formula	symmetry	system	method	remark	¹⁷⁷Hf isotropic hyperfine parameter a_iso [MHz]	¹⁷⁷Hf anisotropic hyperfine parameter b (A∥ = a + 2b) [MHz]
monoclinic HfO2	P21/c	W on Hf's site next to a vacancy of Hf, charge -3, spin 1/2, about C1 symmetry, nucleus: Hf with 7 O at 2.04 to 2.23 Å, 3.44 Å from the atom with the most spin	HSE06 hybrid DFT	hardly checked against measurements for such a metal; the isotropic part lacks core polarization	13.5	0.41